[r²SCAN] Al24SnGe4TcO48 (Cm): heat of formation = -2.93 eV per atom
[r²SCAN] RuIr2Zn9 (P63/mmc): heat of formation = -0.20 eV per atom